CHC* → CH* + C* on Co/Si-terminated CoSi<sub>2</sub>(110); harmonic transition-state theory on optB88-vdW//rev-vdW-DF2 (remark: the same calculation in rev-vdW-DF2 missed its lab check on barriers); log₁₀ of the forward rate constant k<sub>f</sub> (s⁻¹) at 200 °C -3.6; log₁₀ of the forward rate constant k<sub>f</sub> (s⁻¹) at 300 °C -0.7; log₁₀ of the forward rate constant k<sub>f</sub> (s⁻¹) at 400 °C 1.3; log10 k<sub>b</sub> (s⁻¹ per site, unit coverages) at 300 °C 0.9
rhombohedral Pb<sub>2</sub>ZrTiO<sub>6</sub> (space group #160), fluorine substitutional on oxygen, on the 9b site with 1 Ti + 1 Zr neighbours at a mean 2.05 Å; HSE06; F–Ti nearest-neighbour bond length for charge +1 2.11 Å; off-centre displacement of the F atom at charge +1 0.07 Å; F–Ti nearest-neighbour bond length for charge 0 2.09 Å; off-centre displacement of the F atom at charge 0 0.13 Å
the aqueous cleavage of the Zn-O bond of Zn(OH)(H2O)2-OZn(OH)(H2O)2 (a cluster model of an oxide of In, Ga, Zn or Sn, such as IGZO or ITO) by oxalic acid, 3 further explicit waters, etchant at 1 mol/L, a path on which the metal first binds the new group; r²SCAN-D4/SMD//B3LYP-D4 (remark: this method missed its lab check; the metal has fewer neighbors than in many solids, so may react far more easily than its film; the metal may hold too few waters; ωB97M-V's barriers on metals are below measured ones; forms with a further bridge, which can be much lower, were left out); largest free energy barrier at 25 °C measured from the reactants or any preceding minimum 23.3 kJ/mol; log10 k (Eyring, per bond, k in s⁻¹, 25 °C, 1 M etchant) 8.7
one Re atom on free-standing graphene with a Stone-Wales defect; rev-vdW-DF2 on r²SCAN+rVV10 geometries (remark: the same calculation in r2SCAN+rVV10 missed its lab check); energy at the most stable site relative to an adatom on the pristine sheet -2.96 eV; energy difference between the penetration transition state and an adatom on the pristine sheet, positive if the transition state is higher 0.12 eV
clean (2 × 1) Si(001) surface, band of the rock of BH2 bonded to two Ge (one mode per cell) at the reacting site after the step BH3(g) → BH2* + H* (at the two atoms of one dimer (bare Ge and bare Ge)), 2.4 nm² cell; rev-vdW-DF2 (remark: not checked against measurements; the product may have lower forms); IR intensity per cell with the field normal to the surface 0.0 km/mol
amorphous In-Ga-Zn oxide (In:Ga:Zn = 10:1:1), O atom (neighbours In at 2.06 Å (which has 4 O), In at 2.20 Å (6 O), In at 2.20 Å (6 O), In at 2.42 Å (5 O); 2.83 Å from the defect) at an O vacancy (charge 0; the missing O was bonded to 2 In and 1 Ga; nearest metals Ga at 1.8 Å, In at 2.1 Å, In at 2.6 Å, In at 3.1 Å and In at 3.2 Å); r²SCAN with half a core hole (remark: such values missed their lab check; a learned potential made the glass; it may ionize in a larger cell); defect-induced shift of the same atom's O K-edge onset -0.58 eV; defect-induced shift of the same atom's O K-edge absorption centroid -0.04 eV
H loss from cyclo[C(CHCH)CHCHCHCH]* to the surface, giving cyclo[C(CHC)CHCHCHCH]* + H*, on Co(0001); harmonic transition-state theory on rev-vdW-DF2 (remark: this method missed its lab check on barriers); log₁₀ of the forward rate constant k<sub>f</sub> (s⁻¹) at 200 °C 9.2; log₁₀ of the forward rate constant k<sub>f</sub> (s⁻¹) at 300 °C 9.9; log₁₀ of the forward rate constant k<sub>f</sub> (s⁻¹) at 400 °C 10.4; log10 k<sub>b</sub> (s⁻¹ per site, unit coverages) at 300 °C 8.8
amorphous InGaZnO4 (cooled at 3 K/ps), O atom (bonded to 1 Ga and 2 Zn; 2.87 Å from the defect) at interstitial H (charge -1; as a hydroxyl; nearest metals Ga at 2.4 Å, In at 2.6 Å, Ga at 2.7 Å, Ga at 2.9 Å and Zn at 3.1 Å); HSE06 on r²SCAN geometries (remark: such values missed their lab check; a learned potential made the glass; metals trap two of the electrons, and in HSE06 such forms are almost never as stable as charge +1); oxygen-17 quadrupolar coupling C_Q 4.17 MHz
gaseous MoCl4(NEtMe), name: tetrachloro(ethylmethylamido)molybdenum; r²SCAN-D4//ωB97X-D3(BJ) (remark: not checked against measurements); vertical ionization potential 7.93 eV; EA_v 2.53 eV; adiabatic electron affinity (AEA) 3.26 eV; anion vertical electron detachment energy (VEDE) 3.31 eV
HF<sub>2</sub>⁻-induced Si–N bond scission at the SiF<sub>2</sub>-NH unit of the silicon nitride model ring SiF<sub>2</sub>NH(SiH<sub>2</sub>NH)<sub>2</sub> in water, 3 further explicit waters, etchant at 1 mol/L, associative path; LC-ωPBE-D3(BJ)/SMD//B3LYP-D4 (remark: this method missed its lab check; the change with temperature is unreliable; ωB97M-V's Si-N barriers are far below those from measured etch rates); log10 k (Eyring, per bond, k in s⁻¹, 80 °C, 1 M etchant) 1.3
otherwise H-terminated 4H-SiC(0001) with bilayer steps, reaction CH3* + H* → CH4(g) (recombinative desorption) at an atom of a step's edge and the lower terrace's nearest (C-CH3 and Si-H), 2.62 nm² cell; r²SCAN+rVV10 (remark: this method missed its lab check on barriers; a state with two lone dangling bonds may have a lower, spin-polarized form); activation energy E<sub>a</sub> 3.25 eV; reverse reaction barrier relative to the adsorbed product state 0.98 eV
surface reaction PFO_ads → PO_ads + F_ads on single-crystal Ir(111); RPBE//rev-vdW-DF2; forward barrier E<sub>a</sub>,fwd, referenced to the adsorbed reactant 0.94 eV
bare Mo(110) surface, reaction MoO2Cl2 → MoO2Cl* + Cl* at a full inhibitor layer of hexafluoroacetylacetone (enol) (bound by Hhfac → C5HO2F6* + ½ H2; 2.6 per nm²), 1.54 nm² cell, gas at 10 Pa; transition-state theory on rev-vdW-DF2//r²SCAN+rVV10 (remark: not checked against measurements; from a constrained structure, not a true saddle; other bonds change too; the top may be a constrained point on the way into the layer; with estimated vibrations); log10 of net reaction events per site per second at 250 °C, disregarding competing reactions -20.4; log10 of net reaction events per site per second at 400 °C, disregarding competing reactions -16.0; log10 of net reaction events per site per second at 550 °C, disregarding competing reactions -13.2
S at the Σ9 (221)[1-10] symmetric tilt boundary in face-centred cubic Cu, substituting for Cu, 5.21 solute atoms per nm²; r²SCAN; d<sub>min</sub>(S-Cu) 2.31 Å; nearest-neighbor S-S distance (shortest) 2.53 Å; Bader charge of the S solute -0.63 e; expansion normal to the boundary relative to the clean boundary 0.11 Å
amorphous HfO<sub>2</sub> with 6.7×10¹⁴ OH/cm², aniline adsorbed, 1.19 nm² cell, gas at 10 Pa; transition-state theory on HSE06-D3(BJ)//r²SCAN+rVV10 (remark: not checked against measurements; one patch of a glass that a learned potential made); log10 θ<sub>mol</sub>,eq (fractional, non-reactive) at 250 °C -0.5
cleavage of the SnF–Br bond in gas-phase SnFBr; ωB97M-V//ωB97X-D3(BJ) (remark: not checked against measurements); bond strength (BDE, 0 K) 3.38 eV
a free-standing (10-10) film of 12 cation layers cut from α (corundum, R-3c) Al2O3, indexed on a 4.8 × 4.8 × 13.0 Å cell, with 3 H2O taken up on each face per 62 Å² cell; r²SCAN on r²SCAN+rVV10 geometries (remark: the same calculation in r2SCAN+rVV10 missed its lab check); surface energy γ (mean of both faces, relative to the crystal and free H2O at 0 K) 0.81 J/m^2; mean H<sub>2</sub>O uptake energy per molecule, relative to the adsorbate-free film (negative if downhill) -2.035 eV
B-doped rocksalt AlN with 12.5% of the cation sites substituted, stress-free, one quasi-random Al42B6N48 cell; r²SCAN (remark: not checked against measurements); a-axis lattice parameter 4.051 Å
InN, copper substitutional on indium; HSE06; Cu–N nearest-neighbour bond length for charge +2 1.87 Å; off-centre displacement of the Cu atom at charge +2 0.88 Å; Cu–N nearest-neighbour bond length for charge 0 1.97 Å; off-centre displacement of the Cu atom at charge 0 0.43 Å
the gas-phase ion-pair formation e⁻ + MoOClI → MoClI⁺ + O⁻ + e⁻; ωB97M-V//ωB97X-D3(BJ) (remark: not checked against measurements); reaction threshold energy from thermochemistry at 0 K 13.50 eV
tetragonal Mo<sub>2</sub>N (space group #141), ruthenium diffusion via vacancies, on Mo's site, paired with a vacancy of Mo; HSE06 on r²SCAN geometries (remark: not checked against measurements; the host's order may not be its lowest; the perfect host can distort, which makes this less sure; a lower path may be missing; a hybrid on so coarse a k-mesh is unreliable in a metal; activation energies built on it missed their lab check); in-plane migration barrier, (001) plane 2.88 eV
decomposition of surface-bound cyclo[C(C(CH<sub>2</sub>)<sub>2</sub>)CH(O)CHC(CH<sub>2</sub>)CHCH] to adsorbed cyclo[C(C(CH<sub>2</sub>)<sub>2</sub>)CH(O)CHC(CH)CHCH] and adsorbed H over Ru(0001); rev-vdW-DF2; breaking C-H bond distance at the TS 1.60 Å; magnitude of the imaginary vibrational wavenumber at the saddle point, slab kept rigid 816 cm⁻¹; Bader charge on the adsorbate in the transition state (net) -1.32 e; zero-point energy correction to the forward activation energy -0.17 eV
bare W(110), reaction SiH2(NEt2)2 → SiH(NEt2)2* + H* (SiH2(NEt2)2 = bis(diethylamino)silane), 1.13 nm² cell; RPBE//r²SCAN+rVV10 (remark: r2SCAN+rVV10 missed its lab check on barriers; crowded by its periodic images); surface reaction barrier starting from the adsorbed state 0.05 eV
a-Ga-Zn-O (cation ratio Ga:Zn = 1:1), Zn atom (neighbours O at 1.90, 1.94, 2.02 and 2.15 Å; nearest metal Ga at 3.05 Å; 6.2 Å from the defect) at an O vacancy holding one H (charge 0; as H on metal; the missing O was bonded to 1 Ga and 3 Zn; nearest metals Zn at 1.7 Å, Zn at 2.0 Å, Ga at 2.2 Å, Zn at 2.3 Å and Ga at 3.3 Å); r²SCAN (remark: not checked against measurements; a learned potential made the glass; the isotropic part lacks core polarization; this form is never the stable one in HSE06); isotropic HFCC of ⁶⁷Zn 20.7 MHz; smallest-magnitude principal value of the ⁶⁷Zn hyperfine tensor 19.8 MHz; intermediate-magnitude ⁶⁷Zn A-tensor principal component 20.1 MHz; largest-magnitude principal value of the ⁶⁷Zn hyperfine tensor 22.1 MHz
non-crystalline Ga<sub>2</sub>O<sub>3</sub>, Ga atom (bonded to 4 O and 1 H; to 5 O without the defect; 1.92 Å from the defect) at an O vacancy holding two H (charge +2; as one H on metal and a hydroxyl; the missing O was bonded to 3 Ga; nearest metals Ga at 1.8 Å, Ga at 1.9 Å, Ga at 2.2 Å, Ga at 2.8 Å and Ga at 2.9 Å); r²SCAN (remark: not checked against measurements; a learned potential made the glass; without the cell's charged background, about 0.2 eV higher per unit of positive charge; with the core hole its sign may differ); initial-state ΔBE(Ga 1s) vs. the Ga mean in the defect-free film 0.91 eV; ΔE<sub>B</sub>(Ga 1s, initial state) with respect to the same site in the defect-free cell 0.82 eV
MgO (space group Fm-3m), N on O's site, charge +1, spin 1, about D3d symmetry, nucleus: O with 6 Mg at 2.08 to 2.11 Å, 2.98 Å from the atom with the most spin, mean of 6 alike; HSE06; smallest-magnitude principal value of the ¹⁷O hyperfine tensor 1.38 MHz; principal component of A(¹⁷O) with the second-largest magnitude 1.41 MHz; largest-magnitude principal value of the ¹⁷O hyperfine tensor -2.53 MHz; core-polarization contribution to the ¹⁷O isotropic hyperfine coupling constant 0.83 MHz
B2 RhAl; r²SCAN+rVV10//rev-vdW-DF2 (remark: not checked against measurements); ΔG<sub>f</sub>(200 °C), harmonic approximation -1.133 eV atom⁻¹; ΔG<sub>f</sub>(300 °C), harmonic approximation -1.129 eV atom⁻¹; ΔG<sub>f</sub>(400 °C), harmonic approximation -1.125 eV atom⁻¹
hexagonal Zr (space group #194), T2-type planar fault (I3) lying on (0001); r²SCAN (remark: not checked against measurements); fault energy per unit area 376 mJ/m²; unrelaxed fault energy 382 mJ/m²
the reaction SiCH3* + H* → CH4* + Si* on Si-terminated TaSi2(10-12); r²SCAN+rVV10//rev-vdW-DF2 (remark: not checked against measurements); surface reaction energy ΔE, each adsorbate in its own cell 0.62 eV
an adlayer of CH3C on Si-terminated C54-TiSi2(111), 1.36 nm² cell; RPBE//rev-vdW-DF2 (remark: not checked against measurements; the surface itself rearranges; lies above a mixture of thinner and denser layers in rev-vdW-DF2); average formation energy per adsorbate at a coverage of 5.9 nm⁻², relative to gas-phase CH<sub>4</sub> and H<sub>2</sub> 2.68 eV
pair of neutral F and Ne atoms in vacuum, lowest electronic state found, spin-unrestricted; scalar-relativistic r²SCAN; net unpaired electron count at an internuclear distance of 2.2 Å 1; net unpaired electron count at an internuclear distance of 2.4 Å 1
ZnF<sub>2</sub>(110) with a single ZnF<sub>2</sub> unit added, reaction Zn* + 2 F* + SiCl4(g) → ZnFCl(g) + SiFCl3(g) at the added Zn atom (originally bonded to 5 F), 1.65 nm² cell; ωB97M-V//r²SCAN+rVV10 (remark: r2SCAN+rVV10 missed its lab check on which materials etch); ΔE<sub>rxn</sub> per atom removed (overall reaction) 1.19 eV